{"compound": "InGaPSb", "space_group": "P3m1", "system": "+2% biaxial strain in the (0001) plane", "method": "DFT (PBE)", "lowest optical phonon frequency at Γ (imaginary shown as negative) [1/cm]": 41.43}
{"compound": "ordered Ge0.5Si0.5O2", "space_group": "Cmmm, no. 65", "system": "+1.2% uniaxial strain along [100]", "method": "DFT (PBEsol)", "lowest optical phonon frequency at Γ (imaginary shown as negative) [1/cm]": 182.9, "mean electronic dielectric constant ε∞": 3.939}